crystal  case  theory  remark  result
amorphous SiO2 bearing 4.1 OH groups per square nanometer  C atom (in C4H10AlO; bonded to 3 H and C; one of 2 alike) of reacted AlMe2(OiPr) (split into C4H10AlO (on O) and CH3 (on Si)), θ = 0.69 nm⁻²  PBEsol ΔSCF on r2SCAN+rVV10 geometries  its lab check passed, but had no case like this; one small patch, and a learned potential made the glass; the surface is metastable, as it has a lower form; other products may be lower  C 1s XPS peak position on a binding-energy scale zeroed at the adsorbate-free surface's vacuum level and calibrated with one measured line 290.29 eV
hydroxylated monoclinic HfO2(-111) surface (2.3 terminal OH/nm², 2.3 bridging OH/nm²)  C atom (in C6H15HfN2; bonded to 3 H and N; one of 2 alike) of the adsorbed product of the step O-Hf(NEtMe)3* → O-Hf(NEtMe)(NMeCHMe)* + HNEtMe (earlier: Hf(NEtMe)4 binds at O-H and loses NEtMe as HNEtMe), θ = 0.76 nm⁻²  HSE06 ΔSCF on r2SCAN+rVV10 geometries  its lab check passed, but had no case like this; the product may have lower forms  C 1s XPS peak position on a binding-energy scale zeroed at the adsorbate-free surface's vacuum level and calibrated with one measured line 290.61 eV
bare Ru(0001) surface  C atom (bonded to 3 H and C) of intact adsorbed Pt(MeCp)Me3, θ = 0.99 nm⁻²  r2SCAN ΔSCF on r2SCAN+rVV10 geometries  its lab check passed, but had no case like this; partly dissociated, with a bond stretched by over 18%; at best metastable, as a reacted form is lower  binding energy of the C 1s photoemission line (zero at the Fermi level, calibrated using one measured line) 285.00 eV
Mo(110) with one threefold-site O atom per two top-layer Mo atoms (2×1 periodicity)  C atom (bonded to 2 H and 2 C; 1.7 Å above the adsorbate-free surface's top heavy atom) of intact adsorbed 3-hexyne, θ = 0.89 nm⁻²  PBEsol ΔSCF on r2SCAN+rVV10 geometries  its lab check passed, but had no case like this; a bond of the surface opens  binding energy of the C 1s photoemission line (zero at the Fermi level, calibrated using one measured line) 284.54 eV